Simulation summary

PBEsol+D3 predicts that rhombohedral InAu₂Sb (112̄0) (R3̄m) (6.3 Å thick layer) (remark: doubtful: the cell's symmetry or starting geometry may have kept it from a lower structure) has a mean density of states in a window of roughly ±0.2 eV centred on EF of 0.617 states/eV per atom.

AM05 predicts that the (010) surface of PdZn5 (Cmmm) (11.5 Å film) (remark: doubtful) has a mean density of states in a window of roughly ±0.2 eV centred on EF of 0.256 states/eV per atom.

r2SCAN+D3(BJ)-ATM predicts that hexagonal Mg₂IrAl₃ (101̄0) (P6₃/mmc) (9.1 Å thick layer) has a mean density of states in a window of roughly ±0.2 eV centred on EF of 0.394 states/eV per atom.

GGA-PBEsol predicts that hexagonal IrCo₅ (P6̄2m) has a mean density of states in a window of roughly ±0.2 eV centred on EF of 1.190 states/eV per atom, a near-EF spin polarization of -9.57 % and a maximum spin magnetic moment on a single atom of 1.702 Bohr magnetons.

HSE06 hybrid DFT predicts that a thin film exposing the (101̄0) face of Zr₆VGa₂ (around 13 Å in thickness, indices relative to the ordered structure's axes, outermost Ga exchanged for In) has a mean density of states in a window of roughly ±0.2 eV centred on EF of 0.782 states/eV per atom.

vdW-DF3-opt2 predicts that trigonal Nb₆CN₂ (P3̄1m) has a mean density of states in a window of roughly ±0.2 eV centred on EF of 0.370 states/eV per atom.

GAM gives the (11-20) surface of La2RhPtP2 (P-6m2) (6.2 Å film) a mean density of states in a window of roughly ±0.2 eV centred on EF of 0.746 states/eV per atom.

DFT-LDA predicts that tetragonal NbPd (110) (P4/mmm) (9.8 Å thick layer) has a mean density of states in a window of roughly ±0.2 eV centred on EF of 0.975 states/eV per atom.

GGA-PBEsol predicts that the (11-20) surface of Co2Cu5 (R-3m) (3.7 Å film) (remark: doubtful) has a mean density of states in a window of roughly ±0.2 eV centred on EF of 0.519 states/eV per atom and a near-EF spin polarization of -45.39 %.

DFT-LDA predicts that a thin film exposing the (101̄0) face of Mg₆MnGa₂ (film thickness ~14 Å, plane indexed on the ordered lattice) (remark: not the ground state) has a mean density of states in a window of roughly ±0.2 eV centred on EF of 0.583 states/eV per atom, a near-EF spin polarization of -35.95 % and a maximum spin magnetic moment on a single atom of 3.811 Bohr magnetons.

r2SCAN+D3(BJ) gives a sheet of Ta3Te2 (I4/mmm) (1 layer) a mean density of states in a window of roughly ±0.2 eV centred on EF of 0.432 states/eV per atom.

TASK gives trigonal YInSn (P3m1) a mean density of states in a window of roughly ±0.2 eV centred on EF of 0.097 states/eV per atom.

rev-vdW-DF2 gives tetragonal Mg₆RhAg (100) (I4/mmm) (6.8 Å thick layer) (remark: doubtful) a mean density of states in a window of roughly ±0.2 eV centred on EF of 0.310 states/eV per atom.

HISS predicts that orthorhombic Mg₅Rh₆Sn (010) (Cmmm) (6.6 Å thick layer) (remark: doubtful) has a mean density of states in a window of roughly ±0.2 eV centred on EF of 0.324 states/eV per atom.

vdW-DF2 predicts that tetragonal Ru₂CoCuAl₂ (110) (P4/mmm) (8.2 Å thick layer) has a mean density of states in a window of roughly ±0.2 eV centred on EF of 1.010 states/eV per atom.

MS-PBEl predicts that cubic Ti₂NbIn (Fm3̄m) has a mean density of states in a window of roughly ±0.2 eV centred on EF of 0.845 states/eV per atom and a Fermi velocity averaged over the Fermi surface of 3.688 10⁵ m/s.

HISS+SOC predicts that orthorhombic HfMoGe (100) (Pnma) (10.4 Å thick layer) has a mean density of states in a window of roughly ±0.2 eV centred on EF of 0.394 states/eV per atom.

GGA-PBEsol predicts that the (001) surface of MgRh2Si (Cmcm) (14.0 Å film) has a mean density of states in a window of roughly ±0.2 eV centred on EF of 0.496 states/eV per atom.

r2SCAN meta-GGA predicts that orthorhombic Sc₆Zn₅Si (010) (Cmmm) (7.0 Å thick layer) has a mean density of states in a window of roughly ±0.2 eV centred on EF of 0.801 states/eV per atom.

r2SCAN meta-GGA gives rhombohedral ordered HfAs₀.₅P₀.₅ (101̄0) (R3̄m) (6.4 Å thick layer) a mean density of states in a window of roughly ±0.2 eV centred on EF of 0.484 states/eV per atom.

GAM gives hexagonal LaNi₂In (P6₃/mmc) a mean density of states in a window of roughly ±0.2 eV centred on EF of 0.824 states/eV per atom.

optB88-vdW predicts that tetragonal ZrPt₇Si₂ (100) (I4/mmm) (4.0 Å thick layer) has a mean density of states in a window of roughly ±0.2 eV centred on EF of 0.658 states/eV per atom.

HSE06 hybrid DFT predicts that hexagonal copper germanide (101̄0) (P6₃/mmc) (13.6 Å thick layer) has a mean density of states in a window of roughly ±0.2 eV centred on EF of 0.259 states/eV per atom.

r2SCAN meta-GGA predicts that hexagonal ScIrSn (P6̄2m) has a mean density of states in a window of roughly ±0.2 eV centred on EF of 0.498 states/eV per atom.